Computed values

Within B3LYP-D4/C-PCM, the third transition state in the aqueous cleavage of the Hf-N bond of HfF3-NH2 (a cluster model of the oxidised surface of a nitride of Hf) by HF2⁻ (3 further explicit waters, etchant at 1 mol/L, a path on which the metal first binds the new group; at this point: Hf-N breaks) is found to have a distance between the central Hf and the leaving N of 2.955 angstrom and a magnitude of the unstable-mode frequency of 153 cm⁻¹.